Ti2Ir7 (space group Fmmm) | PBEsol | DOS near EF (about ±0.2 eV) 1.053 states/eV per atom